Calculated properties

formula  theory  remark  thermodynamic threshold (T = 0 K) [eV]
gas-phase ion-pair formation e⁻ + NbF5(NHMe2) → NbF5⁻ + HNMe2⁺ + e⁻  r2SCAN-D4//ωB97X-D3(BJ)  not checked against measurements  7.75
gas-phase dissociative ionization e⁻ + SiCl2(NEt2) → SiCl(NEt2) + Cl⁺ + 2 e⁻  CCSD(T)//ωB97X-D3(BJ)  not checked against measurements  15.52